First-principles data

[HSE] O dangling bond (backed by one Si) with added H near the interface of SiO2 on Si0.5Ge0.5(001) strained to Si, distance from interface 1 into the amorphous SiO2: 5.5 Å (remark: one site in one model; a lower structure may be missing; this method missed its lab check): energy gained by binding H, relative to interstitial H 5.4 Å into a-SiO2, for EF at the Si0.5Ge0.5 valence-band edge = 3.82 eV, H dissociation energy to an interstitial site 5.4 Å into a-SiO2, midgap EF of Si0.5Ge0.5 (positive if bound) = 3.82 eV, H binding energy (positive if bound) relative to interstitial H 5.4 Å into amorphous SiO2, Fermi level at the CBM of Si0.5Ge0.5 = 3.22 eV